Calculated properties

With RPBE//r2SCAN+rVV10, we obtain for the reaction aniline → NHPh* + H* (by N-H scission) on clean RuO2(110) (1.18 nm² cell) (remark: not checked against measurements; its electronic state is in doubt; r2SCAN+rVV10's magnetism here may be an artefact) an energy of the adsorbed products relative to the separated reactants of -0.53 eV.
Calculations on SiSiSi* dissociation to Si2* + Si* at the (321) surface of molybdenum with r2SCAN+rVV10//rev-vdW-DF2 (remark: not checked against measurements; an adsorbate's atoms are at most weakly bonded to each other) yield a ΔEr (each adsorbed species calculated separately) of -0.11 eV.